Simulation summary

DD-PBE0 on HSE06 geometries run on monoclinic hafnium(IV) oxide (P2_1/c), substitutional Sn impurity at the Hf site (SnHf), charge -1, spin 1/2, about C1 symmetry, nucleus: O with 2 Hf at 2.01 to 2.10 Å and 1 Sn at 2.06 Å, 2.06 Å from the atom with the most spin (remark: this charge is never the stable one) finished: isotropic hyperfine parameter a for ¹⁷O = -63.1 MHz, anisotropic part b of the ¹⁷O hyperfine interaction (A∥ = a_iso + 2b) = -9.55 MHz, ¹⁷O C_Q = -2.04 MHz, site spin magnetisation (Voronoi-cell integration) = 0.061 electrons
r²SCAN on HSE06 geometries run on quartz (silicon(IV) oxide) (P3_221), defect pair of the H interstitial and a Si monovacancy (H_i–V_Si), charge -2, spin 1/2, about C1 symmetry, nucleus: O with 2 Si at 1.58 to 1.87 Å, 2.3 Å from the atom with the most spin (remark: in a test radical the isotropic part was over 25% off the all-electron value) finished: isotropic hyperfine parameter a for ¹⁷O = -66.9 MHz, anisotropic part b of the ¹⁷O hyperfine interaction (A∥ = a_iso + 2b) = -14.1 MHz